r2SCAN meta-GGA run on tetragonal CaGeTe2 (space group P4/mmm) finished: formation energy = -0.91 eV per atom
r2SCAN meta-GGA run on hexagonal TiMnSn4 (space group P6222) finished: density = 7.31 g/cm³, energy above competing phases = 34 meV/atom, cohesive energy = 3.57 eV/atom, states at Fermi level = 0.44 per eV per atom
r2SCAN meta-GGA run on triclinic Sr3Ga4O9 (space group P-1) finished: magnetic moment = 0.00 μB per atom
r2SCAN meta-GGA run on cubic ordered Mg0.25Hg0.75S (space group P-43m) finished: magnetic moment = 0.00 μB per atom